Simulation summary

Compound & Space group & Case & Method & Remark & Result & lab value \\
\hline
Pt2Si & I4/mmm & (100) surface, 9.8 Å film & DFT-PBE & - & E_vac − EF 5.2 eV & Pt2Si (I4/mmm): work function = 5.6 eV \\
ordered W0.5Mo0.5Se0.5Te1.5 & P3m1, no. 156 & Br-for-Se substitution (Br_Se), 1 in every 4 substituted & optB88-vdW & doubtful: it includes the strain energy of another functional's geometry & energy of substitution 0.6 eV & - \\